{"compound": "CdSrPBr", "space_group": "R3m", "method": "PET-OMat-S (machine-learned potential)", "elastic stiffness constant C44 [GPa]": 13.34, "Poisson's ratio (Voigt–Reuss–Hill average)": 0.142, "polycrystalline P-wave velocity [km/s]": 3.302, "S-wave velocity of the polycrystalline material [km/s]": 2.134, "Debye characteristic temperature from elastic data [K]": 221.6}
{"compound": "LaZrSbO6", "space_group": "P312", "method": "SevenNet-l3i5 (machine-learned potential)", "elastic stiffness constant C44 [GPa]": 50.87, "Poisson's ratio (Voigt–Reuss–Hill average)": 0.320, "polycrystalline P-wave velocity [km/s]": 5.837, "S-wave velocity of the polycrystalline material [km/s]": 3.005, "Debye characteristic temperature from elastic data [K]": 407.1}
{"compound": "NbRu", "space_group": "P4/nmm", "method": "SevenNet-l3i5 (machine-learned potential)", "elastic stiffness constant C44 [GPa]": 49.19, "Poisson's ratio (Voigt–Reuss–Hill average)": 0.407, "polycrystalline P-wave velocity [km/s]": 5.160, "S-wave velocity of the polycrystalline material [km/s]": 2.040, "Debye characteristic temperature from elastic data [K]": 271.8}
{"compound": "Hf3Ta2VN6", "space_group": "P3m1", "method": "SevenNet-l3i5 (machine-learned potential)", "elastic stiffness constant C44 [GPa]": 111.2, "Poisson's ratio (Voigt–Reuss–Hill average)": 0.311, "polycrystalline P-wave velocity [km/s]": 5.863, "S-wave velocity of the polycrystalline material [km/s]": 3.068, "Debye characteristic temperature from elastic data [K]": 460.7}
{"compound": "La4Sn3", "space_group": "R-3", "method": "PET-OMAD-S (machine-learned potential)", "remark": "doubtful: it relaxed to a cell whose proportions differ from the given one's by over 8%", "elastic stiffness constant C44 [GPa]": 19.42, "Poisson's ratio (Voigt–Reuss–Hill average)": 0.350, "polycrystalline P-wave velocity [km/s]": 3.030, "S-wave velocity of the polycrystalline material [km/s]": 1.455, "Debye characteristic temperature from elastic data [K]": 155.3}
{"compound": "ScTiPd", "space_group": "P-62m", "method": "PET-OMat-S (machine-learned potential)", "elastic stiffness constant C44 [GPa]": 39.56, "Poisson's ratio (Voigt–Reuss–Hill average)": 0.391, "polycrystalline P-wave velocity [km/s]": 4.835, "S-wave velocity of the polycrystalline material [km/s]": 2.046, "Debye characteristic temperature from elastic data [K]": 258.4}
{"compound": "CrTi2NbN4", "space_group": "R3m", "method": "MACE-MPA-0 (machine-learned potential)", "elastic stiffness constant C44 [GPa]": 158.6, "Poisson's ratio (Voigt–Reuss–Hill average)": 0.302, "polycrystalline P-wave velocity [km/s]": 8.083, "S-wave velocity of the polycrystalline material [km/s]": 4.301, "Debye characteristic temperature from elastic data [K]": 672.2}
{"compound": "Rb3MnCl5", "space_group": "I4/mcm", "system": "on the lattice of Cs3MnCl5", "method": "r2SCAN meta-GGA", "elastic stiffness constant C44 [GPa]": 5.09, "maximum site-projected spin moment [μB]": 4.408, "Poisson's ratio (Voigt–Reuss–Hill average)": 0.240, "polycrystalline P-wave velocity [km/s]": 2.288, "S-wave velocity of the polycrystalline material [km/s]": 1.339, "Debye characteristic temperature from elastic data [K]": 134.8}
{"compound": "Pd7Au2", "space_group": "P-31m", "method": "SevenNet-l3i5 (machine-learned potential)", "elastic stiffness constant C44 [GPa]": 36.15, "Poisson's ratio (Voigt–Reuss–Hill average)": 0.380, "polycrystalline P-wave velocity [km/s]": 4.059, "S-wave velocity of the polycrystalline material [km/s]": 1.787, "Debye characteristic temperature from elastic data [K]": 238.2}
{"compound": "Ni7Ga", "space_group": "I4/mmm", "method": "r2SCAN meta-GGA", "remark": "doubtful", "elastic stiffness constant C44 [GPa]": 131.6, "Poisson's ratio (Voigt–Reuss–Hill average)": 0.301, "polycrystalline P-wave velocity [km/s]": 6.002, "S-wave velocity of the polycrystalline material [km/s]": 3.201, "Debye characteristic temperature from elastic data [K]": 481.6}
{"compound": "xenon", "space_group": "P6_3/mmc", "method": "rev-vdW-DF2", "elastic stiffness constant C44 [GPa]": 1.72, "Poisson's ratio (Voigt–Reuss–Hill average)": 0.247}
{"compound": "MgCd7S4Se4", "space_group": "P3m1", "method": "PET-OMat-S (machine-learned potential)", "elastic stiffness constant C44 [GPa]": 14.81, "Poisson's ratio (Voigt–Reuss–Hill average)": 0.348, "polycrystalline P-wave velocity [km/s]": 3.865, "S-wave velocity of the polycrystalline material [km/s]": 1.867, "Debye characteristic temperature from elastic data [K]": 206.7}